First-principles data

compound  system  method  remark  result
a-In–Ga–Zn–O with cation ratio In:Ga:Zn = 3:2:1  O atom (bonded to 2 Ga and 2 Zn at 1.88 to 2.11 Å), defect-free, melt-quenched sample 4  r2SCAN with semicore states  such values missed their lab check; a learned potential made the glass  ¹⁷O quadrupole coupling C_Q (eQV_zz/h) -2.69 MHz
amorphous In2O3  O atom (bonded to 4 In at 2.10 to 2.54 Å), defect-free, melt-quenched sample 5  r2SCAN with semicore states  such values missed their lab check; a learned potential made the glass  ¹⁷O quadrupole coupling C_Q (eQV_zz/h) 3.32 MHz
amorphous Ga-Zn oxide (Ga:Zn = 5:1)  O atom (bonded to 3 Ga; 3.75 Å from the defect) at an O vacancy with one H 2.0 Å away (charge -1; as H on metal; the missing O was bonded to 3 Ga; the metals nearest to the vacant site are Ga at 1.2 Å, Ga at 1.5 Å, Ga at 2.9 Å, Ga at 3.3 Å and Ga at 3.5 Å)  LAK on r2SCAN geometries  such values missed their lab check; a learned potential made the glass; metals trap two of the electrons; includes a lasting rearrangement of the glass  ¹⁷O quadrupole coupling C_Q (eQV_zz/h) 4.21 MHz
amorphous In-Ga-Zn oxide (In:Ga:Zn = 5:1:3)  O atom (bonded to 1 In, 1 Ga and 2 Zn; 3.71 Å from the defect) at an O vacancy (charge 0; the missing O was bonded to 3 In and 1 Zn; nearest metals Zn at 1.7 Å, In at 2.0 Å, In at 2.2 Å, In at 2.8 Å and Zn at 3.0 Å)  LAK on r2SCAN geometries  such values missed their lab check; a learned potential made the glass; it may ionize in a larger cell  ¹⁷O quadrupole coupling C_Q (eQV_zz/h) 2.15 MHz
indium zinc oxide (amorphous, 5 In per 1 Zn)  O atom (bonded to 3 In and 1 Zn; 2.97 Å from the defect) at an O vacancy (charge +2; the missing O was bonded to 4 In; nearest metals In at 2.2 Å, In at 2.2 Å, In at 2.4 Å, In at 2.4 Å and In at 3.0 Å)  r2SCAN meta-GGA  such values missed their lab check; a learned potential made the glass  ¹⁷O quadrupole coupling C_Q (eQV_zz/h) 4.01 MHz; ηQ 0.63
a-In–Ga–Zn–O with cation ratio In:Ga:Zn = 3:1:1  O atom (bonded to 1 In and 2 Ga; 3.95 Å from the defect) at an O vacancy with one H 2.2 Å away (charge -1; as H on metal; the missing O was bonded to 4 In; the metals nearest to the vacant site are In at 1.8 Å, In at 2.0 Å, In at 2.4 Å, In at 2.6 Å and In at 3.7 Å)  HSE06 on r2SCAN geometries  such values missed their lab check; a learned potential made the glass; it may ionize in a larger cell; metals trap two of the electrons, and in HSE06 such forms are almost never as stable as charge +1  ¹⁷O quadrupole coupling C_Q (eQV_zz/h) 5.18 MHz
indium gallium oxide (amorphous, 1 In per 5 Ga)  O atom (bonded to 3 Ga; 3.87 Å from the defect) at interstitial H (charge -1; as H on metal; nearest metals Ga at 1.5 Å, Ga at 2.7 Å, Ga at 2.8 Å, Ga at 2.9 Å and Ga at 3.1 Å)  r2SCAN meta-GGA  such values missed their lab check; a learned potential made the glass; usually not the lowest form at this charge  ¹⁷O quadrupole coupling C_Q (eQV_zz/h) 5.39 MHz; ηQ 0.79
InGaZnO4 quenched into the amorphous state at 3 K ps⁻¹  O atom (bonded to 1 In, 1 Ga and 1 Zn; 3.53 Å from the defect) at interstitial H (charge -1; as a hydroxyl; nearest metals Ga at 2.4 Å, Zn at 2.4 Å, In at 2.5 Å, In at 2.8 Å and Ga at 3.3 Å)  LAK on r2SCAN geometries  such values missed their lab check; a learned potential made the glass; it may ionize in a larger cell; metals trap two of the electrons, and in HSE06 such forms are almost never as stable as charge +1; includes a lasting rearrangement of the glass  ¹⁷O quadrupole coupling C_Q (eQV_zz/h) 3.38 MHz
amorphous In-Ga-Zn oxide (In:Ga:Zn = 1:3:6)  O atom (bonded to 4 Zn; 3.26 Å from the defect) at an O vacancy holding one H (charge +1; as H on metal; the missing O was bonded to 1 Ga and 3 Zn; nearest metals Zn at 1.8 Å, Zn at 1.8 Å, Zn at 2.7 Å, Zn at 2.9 Å and Ga at 2.9 Å)  HSE06 on r2SCAN geometries  such values missed their lab check; a learned potential made the glass; includes a lasting rearrangement of the glass  ¹⁷O quadrupole coupling C_Q (eQV_zz/h) -1.52 MHz
gallium zinc oxide (amorphous, 1 Ga per 1 Zn)  O atom (bonded to 1 Ga and 2 Zn; to 2 Ga and 1 Zn without the defect; 3.28 Å from the defect) at an O vacancy holding two H (charge 0; as two H on metals; the missing O was bonded to 2 Ga and 1 Zn; nearest metals Ga at 1.8 Å, Zn at 2.0 Å, Zn at 3.0 Å, Zn at 3.1 Å and Ga at 3.2 Å)  HSE06 on r2SCAN geometries  such values missed their lab check; a learned potential made the glass; includes a lasting rearrangement of the glass  ¹⁷O quadrupole coupling C_Q (eQV_zz/h) -5.15 MHz
indium gallium oxide (amorphous, 1 In per 1 Ga)  O atom (bonded to 1 In and 2 Ga; 2.74 Å from the defect) at an O vacancy holding one H (charge -1; as H on metal; the missing O was bonded to 2 In and 2 Ga; nearest metals Ga at 2.3 Å, In at 2.3 Å, Ga at 2.5 Å, In at 2.7 Å and Ga at 2.8 Å)  LAK on r2SCAN geometries  such values missed their lab check; a learned potential made the glass; it may ionize in a larger cell; metals trap two of the electrons, and in HSE06 such forms are almost never as stable as charge +1  ¹⁷O quadrupole coupling C_Q (eQV_zz/h) 6.06 MHz
indium zinc oxide (amorphous, 1 In per 1 Zn)  O atom (bonded to 3 In and 1 Zn; 3.05 Å from the defect) at an O vacancy holding one H (charge +1; as H on metal; the missing O was bonded to 2 In and 2 Zn; nearest metals Zn at 1.9 Å, In at 2.1 Å, Zn at 2.6 Å, In at 3.0 Å and In at 3.6 Å)  LAK on r2SCAN geometries  such values missed their lab check; a learned potential made the glass; the sign means little, as η is near 1  ¹⁷O quadrupole coupling C_Q (eQV_zz/h) 3.38 MHz
indium zinc oxide (amorphous, 1 In per 2 Zn)  O atom (bonded to 4 In at 2.08 to 2.35 Å), defect-free, melt-quenched sample 5  LAK on r2SCAN geometries  such values missed their lab check; a learned potential made the glass  ¹⁷O quadrupole coupling C_Q (eQV_zz/h) -2.06 MHz
amorphous Ga-Zn oxide (Ga:Zn = 2:1)  O atom (bonded to 3 Ga; to 2 Ga without the defect; 2.96 Å from the defect) at an O vacancy holding two H (charge +2; as one H on metal and a hydroxyl; the missing O was bonded to 2 Ga and 1 Zn; nearest metals Zn at 1.7 Å, Ga at 1.8 Å, Ga at 3.1 Å, Ga at 3.3 Å and Ga at 3.3 Å)  LAK on r2SCAN geometries  such values missed their lab check; a learned potential made the glass; includes a lasting rearrangement of the glass  ¹⁷O quadrupole coupling C_Q (eQV_zz/h) 4.94 MHz
a-In–Ga–Zn–O with cation ratio In:Ga:Zn = 2:3:1  O atom (bonded to 1 In, 2 Ga and 1 Zn; 3.95 Å from the defect) at interstitial H (charge -1; as a hydroxyl; nearest metals In at 2.6 Å, Ga at 2.8 Å, In at 2.9 Å, Ga at 3.0 Å and In at 3.1 Å)  r2SCAN meta-GGA  such values missed their lab check; a learned potential made the glass; metals trap two of the electrons, and in HSE06 such forms are almost never as stable as charge +1; includes a lasting rearrangement of the glass  ¹⁷O quadrupole coupling C_Q (eQV_zz/h) -1.85 MHz; ηQ 0.57
a-In–Ga–Zn–O with cation ratio In:Ga:Zn = 1:1:2  O atom (bonded to 2 In and 1 Ga; 3.68 Å from the defect) at interstitial H (charge +1; as a hydroxyl; nearest metals Zn at 2.4 Å, In at 2.6 Å, In at 2.7 Å, Zn at 2.9 Å and Zn at 3.0 Å)  HSE06 on r2SCAN geometries  such values missed their lab check; a learned potential made the glass; the sign means little, as η is near 1  ¹⁷O quadrupole coupling C_Q (eQV_zz/h) 4.16 MHz